Within r2SCAN+U, rhombohedral V3P2O8 (#166) is found to have an E_form of -2.43 eV atom⁻¹.

tetragonal Fe3VB4 (#115) was studied in DFT (r2SCAN), where its E_form equals -0.42 eV atom⁻¹.

Within DFT (r2SCAN), orthorhombic RuCrB8 (#18) is found to have an E_form of -0.16 eV atom⁻¹.

tetragonal Ga2Ba6O9 (#87) was studied in DFT (r2SCAN), where its E_form equals -2.69 eV atom⁻¹.

Within DFT (r2SCAN), VO(OH) (Pnma) is found to have a magnetic moment per atom of 0.50 μB per atom.

Within DFT (r2SCAN), orthorhombic W2NbB3 (#63) is found to have a theoretical density of 12.81 g cm⁻³, a decomposition energy ΔEd (compound minus competing phases) of 2 meV atom⁻¹, a cohesive energy of 7.37 eV atom⁻¹ and a DOS at EF of 0.31 per eV per atom.

The (11-28) surface of Zr2NiP2 (P63/mmc) (no spin) was studied in DFT (r2SCAN), where its WF equals 3.78 eV.

Within DFT (r2SCAN), orthorhombic Co2ScSi (#63) is found to have a maximum magnetic moment on an individual atom of 1.22 Bohr magnetons, a saturation magnetization of 0.00 T, a magnitude of the spin polarisation of the Fermi-level density of states of 0.00 % and a magnetic energy difference ΔE = E_other − EFM (lowest-energy other order) of -58 meV per magnetic atom.

trigonal Al2SbAs (#156) was studied in r2SCAN+rVV10, where its magnetic moment per atom equals 0.00 μB per atom.

Within r2SCAN, with faces that a learned potential relaxed and DFT didn't, hexagonal AlCd (#194) (face: (0 0 1)) is found to have an energy of formation of a 5 nm nanocrystal based on surface slabs optimised with an ML potential instead of DFT of 0.181 eV atom⁻¹.

Bi4W2TeO15 (P1) was studied in r2SCAN+U, where its cell volume per atom equals 13.3 Å³ per atom.

Within DFT (r2SCAN), orthorhombic Ta2Ce2C3 (#65) is found to have an E_form of -0.44 eV atom⁻¹.

The (12-32) facet of trigonal W3TaHf2 (#164) was studied in DFT (r2SCAN), where its surface energy γ equals 2.73 J/m^2.

Within DFT (r2SCAN), a neutral O vacancy in GaVO4 (Cmcm) is found to have a change in net spin moment caused by a single vacancy of 0.00 Bohr magnetons.

Within DFT (r2SCAN), cubic RuFeTiSi (#216) is found to have an incompressibility of 254 GPa.

orthorhombic VSbO5 (#62) was studied in r2SCAN+U, where its theoretical density equals 4.30 g cm⁻³ and its decomposition energy ΔEd (compound minus competing phases) equals -33 meV atom⁻¹.